crystal & system & method & remark & isotropic hyperfine constant a of the ¹H nucleus [MHz] & ¹H dipolar hyperfine coupling T (A∥ = a$_{iso}$ + 2T) [MHz] & net spin within the atom's Voronoi cell [electrons] \\
\hline
4H-silicon carbide & Ge–H complex (Ge$_{\mathrm{Si}}$–H$_{\mathrm{i}}$), 4H polytype, charge 0, spin 1/2, on the quasi-cubic site of Si, about Cs symmetry, nucleus: H with 3 Si at 1.93 to 1.95 Å and 3 C at 2.09 to 2.12 Å, part of the defect and with the most spin & PBEsol on HSE06 geometries & this charge is never the stable one & 889 & -0.44 & 0.421 \\